| formula | space group | theory | result | expt. |
|---|---|---|---|---|
| CaSn2Se3 | Immm | r²SCAN+rVV10 shifted to the HSE06 gap | long-wavelength refractive index 3.96; optical permittivity ε_opt 15.7; refractive index at 589 nm 4.67; birefringence Δn at long wavelengths 0.924; refractive-index anisotropy at 589 nm 0.701; direct absorption edge (α = 1 μm⁻¹) 0.99 eV | - |
| Mn3CsO6 | C2, no. 5 | r²SCAN+U shifted to the HSE06 gap | long-wavelength refractive index 2.04; optical permittivity ε_opt 4.14; refractive index at 589 nm 2.12; birefringence Δn at long wavelengths 0.335; refractive-index anisotropy at 589 nm 0.399; direct absorption edge (α = 1 μm⁻¹) 2.69 eV | - |
| NiFr2H6 | Fm-3m, no. 225 | r²SCAN shifted to the HSE06 gap | long-wavelength refractive index 1.75; optical permittivity ε_opt 3.07; refractive index at 589 nm 1.80; Abbe number Vd 22; direct absorption edge (α = 1 μm⁻¹) 4.52 eV; calculated excess of the optical onset over the energy gap 0.03 eV | - |
| Cu3Mn(SeO3)4 | P-1 | r²SCAN+U shifted to the HSE06 gap | long-wavelength refractive index 2.15; optical permittivity ε_opt 4.64; refractive index at 589 nm 2.42; birefringence Δn at long wavelengths 0.142; refractive-index anisotropy at 589 nm 0.210; direct absorption edge (α = 1 μm⁻¹) 2.07 eV | - |
| BiAgCaF6 | P42nm, no. 102 | r²SCAN shifted to the HSE06 gap+SOC | long-wavelength refractive index 1.60; optical permittivity ε_opt 2.57; refractive index at 589 nm 1.63; birefringence Δn at long wavelengths 0.039; refractive-index anisotropy at 589 nm 0.041; Abbe number Vd 36 | - |
| Tl3SrMn2Cl9 | P-3m1 | r²SCAN+U+rVV10 shifted to the HSE06 gap | long-wavelength refractive index 1.87; optical permittivity ε_opt 3.49; refractive index at 589 nm 1.91; birefringence Δn at long wavelengths 0.001; refractive-index anisotropy at 589 nm 0.001; Abbe number Vd 30 | - |
| RbAlSi3O8 | P-1 | r²SCAN shifted to the HSE06 gap | long-wavelength refractive index 1.51; optical permittivity ε_opt 2.29; refractive index at 589 nm 1.52; birefringence Δn at long wavelengths 0.005; refractive-index anisotropy at 589 nm 0.005; Abbe number Vd 85 | RbAlSi3O8 (phase not stated): refractive index 1.529 (at 589 nm, greatest principal value) |
| CH4CsN3 | Pnma, no. 62 | r²SCAN+rVV10 shifted to the HSE06 gap | long-wavelength refractive index 1.76; optical permittivity ε_opt 3.08; refractive index at 589 nm 1.78; birefringence Δn at long wavelengths 0.121; refractive-index anisotropy at 589 nm 0.134; Abbe number Vd 39 | - |
| PtRb2Sb2 | Cmcm, no. 63 | r²SCAN+rVV10 shifted to the HSE06 gap | long-wavelength refractive index 3.17; optical permittivity ε_opt 10.0; refractive index at 589 nm 3.53; birefringence Δn at long wavelengths 0.595; refractive-index anisotropy at 589 nm 1.260; direct absorption edge (α = 1 μm⁻¹) 1.27 eV | - |
| Al4CdP4Se | R3m, no. 160 | r²SCAN shifted to the HSE06 gap | long-wavelength refractive index 2.66; optical permittivity ε_opt 7.06; refractive index at 589 nm 2.84; birefringence Δn at long wavelengths 0.068; refractive-index anisotropy at 589 nm 0.084; direct absorption edge (α = 1 μm⁻¹) 3.17 eV | - |
| Pu3PbTl4O12 | Im-3m, no. 229 | r²SCAN shifted to the HSE06 gap | long-wavelength refractive index 2.56; optical permittivity ε_opt 6.53; refractive index at 589 nm 3.17; direct absorption edge (α = 1 μm⁻¹) 2.19 eV; calculated excess of the optical onset over the energy gap 0.16 eV; direct absorption edge (α = 10 μm⁻¹) 2.22 eV | - |
| HgCuAgGeS4 | I-4, no. 82 | r²SCAN shifted to the HSE06 gap | long-wavelength refractive index 2.85; optical permittivity ε_opt 8.14; refractive index at 589 nm 3.06; birefringence Δn at long wavelengths 0.008; refractive-index anisotropy at 589 nm 0.003; direct absorption edge (α = 1 μm⁻¹) 1.06 eV | - |
| Nb3Ba2RbO10 | P4/mmm, no. 123 | r²SCAN shifted to the HSE06 gap | long-wavelength refractive index 2.06; optical permittivity ε_opt 4.25; refractive index at 589 nm 2.12; birefringence Δn at long wavelengths 0.023; refractive-index anisotropy at 589 nm 0.012; Abbe number Vd 24 | - |
| TaPtCoO6 | P42nm, no. 102 | r²SCAN+U shifted to the HSE06 gap | long-wavelength refractive index 2.50; optical permittivity ε_opt 6.26; refractive index at 589 nm 2.63; birefringence Δn at long wavelengths 0.143; refractive-index anisotropy at 589 nm 0.152; Abbe number Vd 15 | - |
| Ir2RuBa4O10 | Cmc21, no. 36 | r²SCAN shifted to the HSE06 gap | long-wavelength refractive index 2.90; optical permittivity ε_opt 8.44; refractive index at 589 nm 2.28; birefringence Δn at long wavelengths 0.400; refractive-index anisotropy at 589 nm 0.742; direct absorption edge (α = 1 μm⁻¹) 1.36 eV | - |
| Al2BaSe4 | Cccm, no. 66 | r²SCAN+rVV10 shifted to the HSE06 gap | long-wavelength refractive index 2.22; optical permittivity ε_opt 4.91; refractive index at 589 nm 2.30; birefringence Δn at long wavelengths 0.070; refractive-index anisotropy at 589 nm 0.080; Abbe number Vd 20 | - |